1. Ir3Ni4 [I4/mmm], Rh at the Ir position (Rh_Ir) (next to 8 Ir and 4 Ni), substitution level 1/15: HSE06 average DOS within approximately ±0.4 eV of the Fermi level 0.793 states/eV per atom